Computed values

[PBE] Nb4HfC2N3 in R-3m: V/N = 11.2 Å^3/atom